## Hf-Zr-V compound HfZrV4 [F-43m]
AM05 results
average DOS within approximately ±0.4 eV of the Fermi level: 2.009 states/eV per atom

## BaLaTi2O6 [P4/mmm]
r2SCAN+D3(BJ) results
average DOS within approximately ±0.4 eV of the Fermi level: 0.268 states/eV per atom

## chromium boride (Cr3B2) [P4/mbm]
DFT-LDA results
average DOS within approximately ±0.2 eV of the Fermi level: 0.779 states/eV per atom

## In2Ga4As3Sb3 [P31m], Sn substitutional on As (SnAs), 1 of 9 replaced
DFT-LDA results
remark: doubtful: it includes the strain energy of another functional's geometry
substitutional energy: 1.04 eV

## Ba2MgUO6 [Fm-3m], H substituting for O, 1 in 18
DFT (PBEsol) results
lattice constant a: 8.348 Å
average bond length at the dopant site (2 nearest neighbors): 2.156 Å
relative variation of the volume per atom: 0.337 %

## Ti4IrAu [P4/mmm]
GAM results
remark: doubtful: it includes the strain energy of another functional's geometry
formation energy: -0.38 eV atom⁻¹

## LiSrCrF6 [P312], neutral Sr interstitial, 27-atom cell
r2SCAN meta-GGA results
remark: doubtful: two programs disagree under PBEsol
largest local spin magnetic moment μ_spin: 3.740 μ_B

## Sc-Cu-Ga-Al compound Sc4Cu2GaAl [R-3m], Pb substitutional on Al (PbAl), 1 of 4 replaced
HSE06 hybrid DFT results
substitutional energy: 0.03 eV

## LaY3Ru4Pb4Si4 [Cm]
PET-OMat-S (machine-learned potential) results
shear modulus (VRH average): 35.27 GPa
Young's modulus (Voigt–Reuss–Hill average): 93.62 GPa
highest phonon frequency at q = 0 for the cell used in the calculation: 426.4 cm-1
mixing enthalpy with respect to P21/m LaRuPbSi and P21/m YRuPbSi: 5.098 meV atom⁻¹
VRH Poisson's ratio: 0.327
vL (polycrystal): 4.047 km s⁻¹

## cesium sodium antimonide (CsNaSb) [I4/mmm], Bi substitutional on Sb (BiSb), 1 of 10 replaced
PET-MAD-S 1.6 (machine-learned potential) results
substitutional energy: 0.19 eV

## Pd-In compound Pd3In [Pmmn]
DFT (PBEsol) results
average DOS within approximately ±0.2 eV of the Fermi level: 0.428 states/eV per atom
shear modulus (VRH average): 46.20 GPa
Young's modulus (Voigt–Reuss–Hill average): 127.3 GPa
VRH Poisson's ratio: 0.377
vL (polycrystal): 4.512 km s⁻¹
transverse elastic wave velocity in the polycrystal: 2.003 km s⁻¹

## Mg-Ir-Al compound Mg2IrAl3 [P63/mmc], (10-10) facet, 9.1 Å thin film
MACE-MPA-0 (machine-learned potential) results
surface formation energy: 0.97 J/m2

## Mg2MnCoNi4N2 [I4/mmm]
DFT (PBEsol) results
remark: not the ground state
formation energy: -0.26 eV atom⁻¹

## Fe3Co2NiGe3 [Amm2]
DFT (PBEsol) results
magnetic moment: 0.90 μB/atom

## cesium erbium sulfide (CsErS2) [R-3m]
MACE-MPA-0 (machine-learned potential) results
formation energy: -1.84 eV atom⁻¹

## Cs-Rb-Ag-Bi compound Cs3RbAg2Bi2 [Pm], neutral interstitial Ar atom (Ar_i), supercell size: 32 atoms, reference: pure elements
AM05 results
remark: doubtful: it includes the strain energy of another functional's geometry
formation enthalpy: 0.93 eV